* amorphous organosilicate dielectric (SiCOH) averaging 0.33 methyl groups per silicon atom (simulated as Si$_{30}$C$_{10}$O$_{55}$H$_{30}$), one HCl molecule, at the transition state in the bottleneck of one cell, centered 1.31 Å from the nearest atom of the unperturbed glass, shortest contact H···H 2.37 Å: r2SCAN+rVV10 (remark: the glass is a bond-switching model; what the saddle joins is unconfirmed; a lower path may be missing; the top is approximate, as no saddle converged) highest harmonic vibrational wavenumber of the guest in the rigid glass 2890 cm-1, guest harm. vib. freq. (2nd highest, glass fixed) 330 cm-1, 3rd highest harmonic eigenfrequency of the guest with the glass immobilised 180 cm-1, 4th highest guest harmonic frequency in the frozen-host approximation 160 cm-1, 5th highest guest harmonic frequency in the frozen-host approximation 90 cm-1
* sp²-hybridized amorphous BN, one Xe atom, most stable site in a single supercell, center 2.71 Å from the nearest unperturbed host atom, shortest guest–host distance d(Xe–N) = 3.07 Å, static: r2SCAN+rVV10 (remark: the glass is a bond-switching model) highest harmonic vibrational wavenumber of the guest in the rigid glass 130 cm-1, guest harm. vib. freq. (2nd highest, glass fixed) 90 cm-1, 3rd highest harmonic eigenfrequency of the guest with the glass immobilised 70 cm-1
* a-Si$_{3}$N$_{4}$, one Kr atom, TS for passage through one cell's bottleneck, a ring of 5 Si and 5 N, centre 1.68 Å from the closest atom of the undisturbed matrix, closest approach of Kr to Si 2.39 Å: r2SCAN+rVV10 (remark: a learned potential made the glass; bonds of the glass change; a lower path may be missing) highest harmonic vibrational wavenumber of the guest in the rigid glass 290 cm-1, guest harm. vib. freq. (2nd highest, glass fixed) 240 cm-1
* hydrogen-free a-SiOC containing 9 at.% carbon (Si$_{42}$C$_{10}$O$_{64}$ cell), one H2O molecule, most stable site in a single supercell, center 2.67 Å from the nearest unperturbed host atom, shortest guest–host distance d(H–O) = 1.94 Å, static: r2SCAN+rVV10 (remark: the glass is a bond-switching model; for the intact gas, which may also react with the glass) 7th highest guest harmonic frequency in the frozen-host approximation 170 cm-1, 8th highest guest harmonic frequency in the frozen-host approximation 160 cm-1, 9th highest guest harmonic frequency in the frozen-host approximation 120 cm-1
* a-Si$_{4}$O$_{5}$N$_{2}$, one NH3 molecule, saddle point at the diffusion bottleneck in one simulation cell, ring of 6 Si + 1 N + 5 O, center 1.67 Å from the nearest unperturbed host atom, closest contact d(H–O) = 1.78 Å: r2SCAN+rVV10 (remark: a learned potential made the glass) 7th highest guest harmonic frequency in the frozen-host approximation 870 cm-1, 8th highest guest harmonic frequency in the frozen-host approximation 780 cm-1, 9th highest guest harmonic frequency in the frozen-host approximation 500 cm-1, 10th highest guest harmonic frequency in the frozen-host approximation 400 cm-1, 11th highest guest harmonic frequency in the frozen-host approximation 200 cm-1
* a-Ta$_{2}$O$_{5}$, one N2 molecule, transition state with closest guest–host pair N···O at 2.43 Å, in one cell's bottleneck centred 2.17 Å from the nearest atom of the glass without the guest: r2SCAN+rVV10 (remark: a learned potential made the glass; what the saddle joins is unconfirmed; the top is approximate, as no saddle converged) highest harmonic vibrational wavenumber of the guest in the rigid glass 2480 cm-1, guest harm. vib. freq. (2nd highest, glass fixed) 340 cm-1, 3rd highest harmonic eigenfrequency of the guest with the glass immobilised 310 cm-1, 4th highest guest harmonic frequency in the frozen-host approximation 220 cm-1, 5th highest guest harmonic frequency in the frozen-host approximation 200 cm-1
* OSG (SiCOH) with two methyl groups per three Si atoms (modeled as Si$_{27}$C$_{18}$O$_{45}$H$_{54}$), one NH3 molecule, at the transition state in the bottleneck of one cell, centered 1.74 Å from the nearest atom of the unperturbed glass, shortest contact H···H 2.08 Å: r2SCAN+rVV10 (remark: the glass is a bond-switching model; a lower path may be missing; the top is approximate, as no saddle converged) highest harmonic vibrational wavenumber of the guest in the rigid glass 3590 cm-1, guest harm. vib. freq. (2nd highest, glass fixed) 3560 cm-1, 3rd highest harmonic eigenfrequency of the guest with the glass immobilised 3440 cm-1, 4th highest guest harmonic frequency in the frozen-host approximation 1640 cm-1, 5th highest guest harmonic frequency in the frozen-host approximation 1640 cm-1, 6th highest guest harmonic frequency in the frozen-host approximation 1050 cm-1
* low-density amorphous SiO$_{2}$ network, one H2 molecule, most stable site in a single supercell, center 2.75 Å from the nearest unperturbed host atom, shortest guest–host distance d(H–O) = 2.54 Å, static: r2SCAN+rVV10 (remark: the glass is a bond-switching model) highest harmonic vibrational wavenumber of the guest in the rigid glass 4370 cm-1, guest harm. vib. freq. (2nd highest, glass fixed) 370 cm-1, 3rd highest harmonic eigenfrequency of the guest with the glass immobilised 340 cm-1, 4th highest guest harmonic frequency in the frozen-host approximation 240 cm-1, 5th highest guest harmonic frequency in the frozen-host approximation 220 cm-1, 6th highest guest harmonic frequency in the frozen-host approximation 180 cm-1